Crystal; Symmetry; Case; Theory; Frequency of the lowest Γ-point optical mode (negative values denote imaginary frequencies) [1/cm]
cubic WO3; -; -3% uniaxial strain along [001]; DFT (PBEsol); -308.3
Ti3IrSi4; Pm; -; PET-OMat-S (machine-learned potential); 104.5
chalcopyrite CuGaSe2; I-42d; at 6 GPa; SevenNet-l3i5 (machine-learned potential); 46.89
TiCoAgAl; P4mm; -2.4% biaxial strain in the (001) plane; DFT (PBEsol); 100.0
CrTaN2; P4/mmm; -; MACE-MPA-0 (machine-learned potential); -98.95
GeSi5; P3m1; +2.25% biaxial strain in the (0001) plane, other dimensions held; Tersoff (force field); 114.2
CrAl3; Pm-3m; -; MACE-MPA-0 (machine-learned potential); 174.2
Ag2GaAlS4; I-4; +2.4% biaxial strain in the (001) plane; PET-OMAD-S (machine-learned potential); 35.70